According to r²SCAN+D4, HgAuSF [C2/c] has an average volume per atom of 20.8 Å3/atom.

According to PBEsol, quasi-harmonic to first order, BNiTa [Pnma] has a mean linear thermal expansivity at 300 K calculated with the PBEsol functional of 6.3 ppm/K, a linear thermal expansivity α averaged from 300 K to 1000 K using the PBEsol functional of 7.3 ppm/K and an average Grüneisen parameter at 300 K (PBEsol) of 1.71.

At the DFT-PBE level, Heusler CrGeRu₂ shows a magnetic moment per atom of 0.00 μ_B/atom.

According to r²SCAN+U, CeLaO₆Sc₂ [Pmc2₁] has an E_form of -3.91 eV atom⁻¹.

At the rev-vdW-DF2 level, Br₂Cl₅I [P1] shows a magnetic moment per atom of 0.00 μ_B/atom.

According to DFT-HSE06, Be₃CaF₈ [C2] has a theoretical energy band gap of 9.52 eV.

According to r²SCAN+rVV10, calcium perchlorate (Ca(ClO₄)₂) [I-4m2] has an E_form of -0.73 eV atom⁻¹. Experiment gives Ca(ClO4)2 (Pbca) a formation enthalpy of -176.09 kcal/mol, or -0.69418 eV/atom (298 K).

At the rev-vdW-DF2 level, AsKSSe [Cm] shows an average volume per atom of 27.9 Å3/atom.

According to DFT-r2SCAN, Li2RaEuH6 [P4/mmm] has a magnetic moment per atom of 0.70 μ_B/atom.

According to DFT-r2SCAN, AlBiMg₂O₆ [R3] has a G of 99 GPa and an E-modulus of 249 GPa.

At the DFT-r2SCAN level, BNi₃P₂Ta₃ [P-6] shows a ρ_calc of 11.94 g/cm^3, an atomisation energy per atom of 6.35 eV atom⁻¹ and an electronic density of states at the Fermi level N(E_F) of 0.571 per eV per atom.

According to DFT-r2SCAN, Gd₂NO₄U [R3m] has an average volume per atom of 13.8 Å3/atom.